Computed values

Within HSE06, hR24-WB3 is found to have a bulk elastic modulus of 309 GPa.

Within PET-MAD-S 1.6 (machine-learned potential), tetragonal KTaAs2 (I-42d, #122) (remark: without LO-TO splitting) is found to have an ω_max(Γ) of 310 cm^-1.

GeSbTe3 (P21/m) was studied in LDA, where its formation energy per atom equals -0.07 eV/atom.

Within rigid-ion Morse (force field), perovskite MgGeO3 (Pnma) is found to have a bulk elastic modulus of 219 GPa. In experiments on it, the bulk modulus is 229 GPa (perovskite).

rhombohedral BeMn3O6 (R3, #146) was studied in HSE06, where its calculated bandgap equals 2.82 eV.

Within MACE-MPA-0 (machine-learned potential), tetragonal PdNiCuIn (I-4m2, #119) is found to have a formation energy per atom of -0.21 eV/atom.

hexagonal LiIBr2 (P6_3/mmc, #194) (+1% uniaxial strain along [1-100]) was studied in PBEsol, where its E(ε) − E(0) equals 0.162 meV atom⁻¹ and its uniaxial stress (+ tensile, − compressive) equals 0.171 GPa.

orthorhombic Sc6AlN7 (Immm, #71) was studied in MVS (remark: doubtful), where its electron effective mass equals 0.27 m0.